Relaxed structures from a DFT study of a regular O atom near the interface of GeO2 on Ge(001)

They can include metastable forms and reference structures, such as a clean host or a free molecule. Learned potentials proposed many of the starting structures, and made any amorphous part.

A reaction's end (Ge124H7O63, charge +1), relaxed in r2SCAN:
194
Lattice="11.3532 0 0 0 11.3532 0 0.4811 -0.3806 28.5721" pbc="T T T"
H 4.361 9.286 0.048
O 5.02 4.734 0.062
O 5.796 0.556 0.574
O 8.65 8.205 0.742
O 3.156 2.798 0.806
H 11.162 5.416 1.011
Ge 7.204 1.383 1.292
Ge 2.065 7.42 1.271
Ge 1.972 1.623 1.441
Ge 9.902 9.615 1.354
Ge 4.276 3.992 1.498
Ge 10.204 4.338 1.514
Ge 3.871 9.175 1.472
Ge 7.378 7.009 1.685
Ge 2.966 5.621 2.734
Ge 0.256 8.383 2.668
Ge 3.071 11.175 2.712
Ge 8.586 11.22 2.668
Ge 0.197 2.739 2.756
Ge 5.917 2.781 2.832
Ge 5.744 8.383 2.853
Ge 8.776 5.571 3.023
Ge 10.092 1.267 4.102
Ge 4.501 1.252 4.167
Ge 1.57 4.194 4.189
Ge 1.553 9.885 4.167
Ge 7.207 9.854 4.188
Ge 7.266 4.161 4.317
Ge 4.418 6.894 4.266
Ge 10.221 7.058 4.26
Ge 3.034 2.724 5.539
Ge 8.722 2.691 5.608
Ge 2.988 8.415 5.583
Ge 8.694 8.458 5.585
Ge 0.128 11.253 5.601
Ge 5.83 5.544 5.716
Ge 0.218 5.587 5.674
Ge 5.865 11.256 5.667
Ge 1.584 1.335 6.976
Ge 10.118 4.145 7.031
Ge 7.284 7.025 7.021
Ge 4.418 9.819 7.026
Ge 7.3 1.309 7.066
Ge 4.409 4.101 7.071
Ge 1.622 7.002 7.074
Ge 10.084 9.848 7.057
Ge 2.991 -0.092 8.402
Ge 0.193 2.737 8.444
Ge 8.685 5.582 8.417
Ge 8.691 -0.098 8.504
Ge 5.859 2.712 8.47
Ge 3.022 5.563 8.488
Ge 0.162 8.409 8.454
Ge 5.855 8.418 8.453
Ge 7.275 4.179 9.845
Ge 1.601 9.837 9.839
Ge 4.404 1.299 9.855
Ge 10.138 1.326 9.89
Ge 1.589 4.142 9.901
Ge 4.46 6.989 9.889
Ge 10.087 6.981 9.868
Ge 7.251 9.834 9.905
Ge 0.209 -0.122 11.28
Ge 5.784 -0.113 11.293
Ge 3.028 2.72 11.31
Ge 8.712 2.793 11.254
Ge 5.86 5.552 11.302
Ge 11.504 5.569 11.289
Ge 3.029 8.44 11.267
Ge 8.674 8.395 11.304
Ge 7.206 1.403 12.583
Ge 1.596 7.013 12.645
Ge 1.636 1.258 12.726
Ge 4.432 4.157 12.745
Ge 7.245 6.974 12.732
Ge 10.139 9.815 12.686
Ge 10.11 4.165 12.751
Ge 4.391 9.837 12.78
Ge 8.634 -0.03 13.886
Ge 11.577 2.688 14.087
Ge 2.974 5.608 14.091
Ge 0.237 8.39 14.132
Ge 5.855 2.728 14.159
Ge 8.687 5.608 14.169
Ge 5.79 8.369 14.156
Ge 3 -0.114 14.286
Ge 7.325 9.866 15.312
Ge 10.07 1.249 15.371
Ge 1.634 4.123 15.493
Ge 7.266 4.176 15.577
Ge 4.278 7.022 15.631
Ge 10.189 6.968 15.572
Ge 4.525 1.268 15.671
Ge 1.562 9.776 15.736
Ge 9.172 8.95 16.577
Ge 10.895 10.771 16.728
Ge 8.955 2.884 16.782
Ge 3.333 3.044 16.931
Ge 11.363 5.266 16.898
Ge 5.644 5.463 16.901
Ge 6.04 11.126 16.904
O 10.112 4.09 17.324
Ge 2.954 8.4 17.297
O 4.498 4.253 17.537
H 6.925 0.617 17.818
H 0.599 5.632 18.24
O 6.372 6.439 18.205
O 8.399 8.833 18.184
O 8.468 2.154 18.329
O 10.818 0.171 18.351
O 2.491 2.515 18.401
Ge 4.713 9.724 18.392
O 2.103 7.432 18.6
O 3.969 -0.25 19.231
O 10.678 7.505 19.338
O 6.757 3.91 19.567
Ge 9.198 8.413 19.677
O 5.502 8.75 19.662
O 1.118 9.745 19.694
Ge 8.262 3.018 19.823
Ge 6.361 7.229 19.769
Ge 0.957 8.008 19.808
Ge 11.086 10.801 19.908
Ge 2.615 2.993 20.076
O 9.656 3.997 20.179
O 3.866 4.186 20.302
O 1.15 3.809 20.538
O 7.964 7.483 20.47
O 9.724 9.861 20.52
Ge 5.528 4.413 20.729
Ge 3.976 0.246 20.892
O 11.511 0.743 20.965
O 5.672 6.139 20.976
O 2.874 1.579 21.065
O 8.055 1.905 21.153
O 5.606 0.688 21.346
Ge 10.958 3.897 21.334
O 1.217 7.589 21.491
O 3.49 10.245 21.872
Ge 6.587 1.91 22.106
O 10.842 5.423 22.14
O 5.897 3.521 22.193
O 10.688 2.741 22.612
O 5.673 8.422 22.571
Ge 11.238 1.088 22.652
Ge 0.384 6.745 22.789
O 10.073 -0.047 23.236
Ge 4.406 9.517 23.155
O 3.423 2.811 23.604
O 10.411 7.578 23.645
O 1.276 0.971 23.713
O 7.012 1.508 23.736
O 7.677 6.429 23.747
Ge 6.081 7.176 23.754
O 1.652 6.288 23.915
H 3.925 3.546 23.979
O 4.632 6.152 23.964
O 3.202 8.652 24.079
O 5.018 10.825 24.148
Ge 3.149 6.971 24.535
Ge 6.565 0.087 24.631
Ge 2.108 2.235 24.586
Ge 9.217 6.725 24.631
O 7.92 10.326 24.621
Ge 9.52 -0.3 24.878
O 1.028 3.577 24.877
O 10.027 5.252 25.124
O 5.989 8.234 25.171
O 10.45 9.751 25.579
H 9.506 0.952 25.73
O 2.791 1.538 26.041
Ge 11.249 4.315 25.959
O 8.7 7.569 26.12
O 6.433 0.665 26.282
O 3.041 6.794 26.279
O 1.712 10.187 26.45
Ge 7.032 8.003 26.523
O 10.401 3.002 26.773
Ge 11.535 9.489 26.888
Ge 2.667 0.153 27.072
O 11.738 7.767 27.097
O 0.832 5.136 27.203
O 6.331 6.612 27.318
Ge 1.722 6.645 27.44
O 6.904 9.439 27.513
O 4.202 10.76 27.456
Ge 5.941 10.934 27.545
O 8.177 4.413 27.631
Ge 9.375 3.228 28.187
Ge 6.916 5.367 28.402
H 9.353 7.561 28.4
O 10.767 10.014 28.395
O 1.781 0.597 28.515
O 8.577 1.677 28.484

A reaction's end (Ge124H7O63, charge +1), relaxed in HSE06:
194
Lattice="11.3532 0 0 0 11.3532 0 0.4811 -0.3806 28.5721" pbc="T T T"
H 4.282 9.292 0.035
O 4.988 4.797 0.118
O 5.864 0.502 0.564
O 8.632 8.097 0.612
Ge 10.192 8.888 0.736
O 3.149 2.797 0.84
H 11.194 5.399 1.029
Ge 7.257 1.324 1.303
Ge 2.155 7.327 1.367
Ge 1.979 1.61 1.464
Ge 4.31 3.957 1.517
Ge 10.217 4.325 1.518
Ge 3.907 9.152 1.494
Ge 7.498 7.057 1.594
H 9.554 10.293 2.169
Ge 0.295 8.273 2.68
Ge 3.078 11.155 2.72
Ge 0.202 2.733 2.774
Ge 5.95 2.732 2.823
Ge 3.034 5.551 2.814
Ge 5.812 8.351 2.818
Ge 8.585 11.29 2.835
Ge 8.76 5.556 3.001
Ge 1.518 9.896 4.141
Ge 4.503 1.24 4.176
Ge 10.089 1.338 4.185
Ge 1.566 4.177 4.22
Ge 7.181 9.847 4.221
Ge 7.258 4.159 4.311
Ge 4.458 6.921 4.272
Ge 10.193 7.021 4.267
Ge 3.036 2.711 5.552
Ge 2.973 8.418 5.562
Ge 8.69 8.456 5.588
Ge 0.117 11.259 5.616
Ge 8.709 2.737 5.655
Ge 5.836 5.547 5.722
Ge 0.213 5.585 5.691
Ge 5.848 11.248 5.692
Ge 1.589 1.324 6.989
Ge 7.291 7.019 7.027
Ge 4.393 9.817 7.033
Ge 7.295 1.311 7.074
Ge 4.412 4.1 7.072
Ge 10.114 4.165 7.067
Ge 1.626 7.005 7.071
Ge 10.081 9.841 7.062
Ge 2.984 -0.095 8.42
Ge 0.193 2.732 8.448
Ge 8.684 5.597 8.444
Ge 5.847 8.413 8.444
Ge 8.688 -0.1 8.505
Ge 5.857 2.713 8.476
Ge 3.022 5.561 8.484
Ge 0.164 8.408 8.455
Ge 7.271 4.181 9.85
Ge 1.594 9.835 9.846
Ge 4.401 1.302 9.858
Ge 10.135 1.323 9.889
Ge 1.587 4.143 9.898
Ge 4.457 6.987 9.885
Ge 10.089 6.992 9.88
Ge 7.242 9.832 9.899
Ge 8.712 2.794 11.249
Ge 0.201 -0.123 11.282
Ge 5.782 -0.113 11.288
Ge 3.023 2.723 11.308
Ge 5.854 5.552 11.301
Ge 11.504 5.57 11.287
Ge 3.028 8.438 11.262
Ge 8.669 8.405 11.304
Ge 7.206 1.403 12.571
Ge 1.597 7.013 12.64
Ge 1.631 1.26 12.718
Ge 4.425 4.159 12.741
Ge 10.109 4.166 12.744
Ge 7.24 6.978 12.723
Ge 10.132 9.819 12.688
Ge 4.387 9.838 12.77
Ge 8.628 -0.023 13.882
Ge 5.853 2.725 14.14
Ge 11.576 2.692 14.078
Ge 2.971 5.611 14.088
Ge 5.787 8.372 14.145
Ge 11.589 8.392 14.12
Ge 8.683 5.611 14.154
Ge 2.995 -0.113 14.27
Ge 7.316 9.872 15.302
Ge 10.066 1.258 15.359
Ge 1.628 4.126 15.488
Ge 4.522 1.267 15.646
Ge 7.259 4.177 15.552
Ge 4.28 7.029 15.619
Ge 10.184 6.974 15.554
Ge 1.558 9.78 15.718
Ge 9.174 8.96 16.553
Ge 10.895 10.781 16.712
Ge 8.944 2.89 16.763
Ge 6.026 -0.225 16.896
Ge 3.338 3.04 16.902
Ge 11.347 5.269 16.882
Ge 5.645 5.462 16.879
O 10.09 4.104 17.291
Ge 2.95 8.404 17.273
O 4.501 4.249 17.493
H 6.911 0.627 17.803
H 0.583 5.637 18.223
O 6.388 6.41 18.188
O 8.411 8.839 18.158
O 10.836 0.163 18.339
O 8.448 2.154 18.3
O 2.539 2.481 18.379
Ge 4.703 9.721 18.384
O 2.089 7.427 18.555
O 10.667 7.505 19.311
O 3.975 11.08 19.254
O 6.759 3.896 19.565
Ge 9.195 8.415 19.649
O 5.5 8.72 19.617
Ge 6.364 7.213 19.74
O 1.114 9.719 19.656
Ge 8.254 2.999 19.8
Ge 0.949 7.99 19.765
Ge 11.104 10.788 19.888
Ge 2.633 2.98 20.041
O 9.658 3.953 20.153
O 3.873 4.176 20.277
O 7.961 7.49 20.435
O 1.146 3.766 20.463
O 9.736 9.858 20.484
Ge 5.529 4.404 20.711
Ge 3.987 0.245 20.9
O 5.67 6.126 20.938
O 11.576 0.692 20.966
O 2.912 1.596 21.057
O 8.044 1.899 21.135
Ge 10.974 3.865 21.282
O 5.611 0.682 21.359
O 1.19 7.574 21.447
O 3.485 10.276 21.906
Ge 6.591 1.907 22.101
O 10.876 5.382 22.087
O 5.892 3.508 22.169
Ge 11.285 1.073 22.636
O 10.732 2.717 22.567
O 5.586 8.379 22.595
Ge 11.691 6.745 22.732
O 10.127 -0.07 23.207
Ge 4.385 9.528 23.181
O 10.313 7.526 23.53
O 7.021 1.503 23.727
O 3.411 2.865 23.652
O 7.567 6.361 23.697
O 1.276 1.014 23.75
Ge 5.996 7.149 23.785
O 1.572 6.361 23.914
H 3.871 3.637 23.996
O 4.519 6.174 24.042
O 3.167 8.704 24.119
O 5.059 10.81 24.155
Ge 9.128 6.672 24.522
Ge 6.601 0.079 24.622
Ge 2.102 2.277 24.622
Ge 3.05 7.031 24.564
O 7.953 10.319 24.569
Ge 9.561 10.993 24.827
O 1.056 3.631 24.955
O 9.954 5.208 25.025
O 5.984 8.206 25.187
O 10.537 9.695 25.51
H 9.577 0.866 25.72
Ge 11.169 4.34 25.928
O 8.691 7.585 25.964
O 2.785 1.559 26.063
O 6.499 0.618 26.282
O 2.844 6.945 26.31
Ge 7.066 7.957 26.512
O 1.712 10.226 26.468
O 10.386 3.013 26.765
Ge 11.511 9.638 26.915
Ge 2.707 0.174 27.088
O 0.617 5.304 27.165
O 6.388 6.541 27.26
O 4.241 10.787 27.441
O 6.893 9.384 27.497
Ge 5.986 10.896 27.539
Ge 1.689 6.624 27.578
O 11.746 7.971 27.649
O 8.104 4.278 27.668
Ge 9.379 3.192 28.199
Ge 6.935 5.352 28.419
O 10.639 10.046 28.391
O 1.813 0.581 28.53
O 8.676 1.611 28.536

A reaction's end (Ge124H7O63, charge +1), relaxed in HSE06:
194
Lattice="11.3532 0 0 0 11.3532 0 0.4811 -0.3806 28.5721" pbc="T T T"
O 4.983 4.801 0.11
H 4.345 9.287 0.095
H 7.785 9.013 0.274
O 5.872 0.455 0.589
O 3.136 2.826 0.847
O 8.38 8.466 0.83
H 11.172 5.437 1.006
Ge 7.203 1.38 1.326
Ge 2.029 7.419 1.274
Ge 9.868 9.65 1.384
Ge 1.958 1.643 1.458
Ge 4.25 4.025 1.523
Ge 10.196 4.375 1.513
Ge 3.826 9.184 1.513
Ge 7.309 7.066 1.71
Ge 0.206 8.366 2.671
Ge 3.034 11.193 2.74
Ge 8.599 11.268 2.723
Ge 0.173 2.764 2.761
Ge 5.886 2.788 2.832
Ge 2.932 5.642 2.761
Ge 5.673 8.384 2.92
Ge 8.758 5.621 3.006
Ge 10.08 1.314 4.139
Ge 4.477 1.264 4.183
Ge 1.544 4.205 4.203
Ge 1.501 9.893 4.167
Ge 7.187 9.87 4.193
Ge 7.24 4.193 4.296
Ge 4.356 6.907 4.318
Ge 10.194 7.069 4.289
Ge 3.012 2.738 5.549
Ge 8.692 2.733 5.615
Ge 2.932 8.436 5.605
Ge 8.665 8.476 5.597
Ge 0.101 11.271 5.617
Ge 0.192 5.594 5.691
Ge 5.804 5.554 5.723
Ge 5.847 11.269 5.677
Ge 1.565 1.347 6.985
Ge 10.091 4.163 7.049
Ge 7.259 7.036 7.026
Ge 4.389 9.834 7.029
Ge 7.277 1.333 7.068
Ge 4.387 4.111 7.08
Ge 1.586 7.016 7.094
Ge 10.057 9.864 7.067
Ge 2.971 -0.077 8.411
Ge 0.171 2.747 8.448
Ge 8.66 5.601 8.429
Ge 8.666 -0.078 8.506
Ge 5.836 2.724 8.478
Ge 2.999 5.576 8.492
Ge 5.829 8.43 8.451
Ge 11.483 8.424 8.467
Ge 7.253 4.191 9.849
Ge 1.58 9.849 9.841
Ge 4.384 1.311 9.861
Ge 10.118 1.337 9.893
Ge 1.567 4.153 9.902
Ge 4.439 7 9.889
Ge 10.061 6.996 9.88
Ge 7.227 9.847 9.902
Ge 5.765 -0.103 11.292
Ge 11.54 -0.112 11.281
Ge 3.006 2.733 11.311
Ge 8.694 2.806 11.253
Ge 5.837 5.563 11.302
Ge 11.484 5.58 11.288
Ge 8.649 8.412 11.307
Ge 3.011 8.451 11.264
Ge 7.192 1.411 12.575
Ge 1.582 7.02 12.639
Ge 1.617 1.268 12.722
Ge 4.411 4.167 12.743
Ge 10.094 4.174 12.748
Ge 7.225 6.985 12.729
Ge 10.12 9.825 12.687
Ge 4.373 9.846 12.774
Ge 8.617 -0.017 13.885
Ge 5.84 2.733 14.144
Ge 11.562 2.699 14.083
Ge 2.957 5.619 14.091
Ge 5.774 8.38 14.149
Ge 11.577 8.398 14.12
Ge 8.669 5.617 14.159
Ge 2.982 -0.106 14.273
Ge 7.307 9.878 15.306
Ge 10.054 1.264 15.367
Ge 1.617 4.13 15.492
Ge 4.51 1.273 15.649
Ge 7.249 4.179 15.56
Ge 4.27 7.035 15.621
Ge 10.175 6.979 15.554
Ge 1.548 9.783 15.718
Ge 9.166 8.963 16.555
Ge 10.888 10.783 16.713
Ge 8.932 2.893 16.779
Ge 6.017 -0.216 16.898
Ge 3.327 3.045 16.909
Ge 11.337 5.274 16.886
Ge 5.635 5.468 16.882
O 10.074 4.116 17.295
Ge 2.944 8.411 17.273
O 4.492 4.254 17.494
H 6.904 0.637 17.803
H 0.576 5.637 18.227
O 6.381 6.41 18.192
O 8.415 8.831 18.163
O 10.84 0.156 18.342
O 8.451 2.16 18.32
O 2.533 2.489 18.388
Ge 4.698 9.727 18.387
O 2.086 7.422 18.545
O 10.672 7.496 19.326
O 3.98 11.086 19.264
O 6.773 3.909 19.584
O 5.498 8.722 19.613
Ge 6.365 7.216 19.741
Ge 9.201 8.41 19.655
O 1.118 9.708 19.663
Ge 8.264 3.005 19.824
Ge 0.957 7.978 19.771
Ge 11.11 10.78 19.891
Ge 2.642 2.983 20.053
O 9.674 3.952 20.175
O 3.887 4.176 20.276
O 7.962 7.488 20.436
O 1.161 3.775 20.485
O 9.738 9.854 20.486
Ge 5.537 4.411 20.727
Ge 3.995 0.244 20.913
O 11.582 0.684 20.964
O 5.681 6.135 20.951
O 2.922 1.597 21.064
O 8.047 1.906 21.159
Ge 10.989 3.861 21.308
O 5.617 0.687 21.374
O 1.231 7.544 21.441
O 3.505 10.263 21.91
Ge 6.591 1.914 22.121
O 10.894 5.375 22.123
O 5.899 3.519 22.186
Ge 11.314 1.056 22.641
O 10.745 2.696 22.574
O 5.663 8.414 22.564
Ge 0.416 6.714 22.75
O 10.163 -0.079 23.237
Ge 4.42 9.512 23.175
O 10.431 7.529 23.588
O 1.345 0.973 23.703
O 3.451 2.844 23.667
O 7.678 6.402 23.687
Ge 6.092 7.161 23.721
O 6.998 1.519 23.756
O 1.687 6.281 23.873
O 4.647 6.149 23.959
H 3.942 3.575 24.052
O 3.233 8.638 24.104
O 5.063 10.799 24.166
Ge 3.165 6.953 24.531
Ge 6.602 0.075 24.631
Ge 2.141 2.224 24.618
Ge 9.228 6.68 24.556
O 7.966 10.34 24.573
Ge 9.564 -0.307 24.859
O 1.02 3.521 24.921
O 10.033 5.218 25.085
O 6.024 8.216 25.141
O 10.47 9.767 25.613
H 9.533 0.964 25.683
Ge 11.234 4.297 25.96
O 8.722 7.56 26.002
O 2.827 1.502 26.055
O 6.51 0.576 26.308
O 3.04 6.741 26.266
Ge 7.081 7.943 26.464
O 1.725 10.182 26.491
O 10.371 3.011 26.791
Ge 11.547 9.482 26.916
Ge 2.712 0.125 27.09
O 11.788 7.774 27.087
O 0.815 5.133 27.19
O 6.372 6.571 27.261
Ge 1.723 6.625 27.427
O 4.256 10.732 27.449
O 6.97 9.343 27.535
Ge 5.995 10.86 27.562
O 8.124 4.361 27.689
Ge 9.363 3.224 28.21
Ge 6.904 5.38 28.416
O 10.779 10.003 28.422
O 1.835 0.581 28.529
O 8.606 1.668 28.547
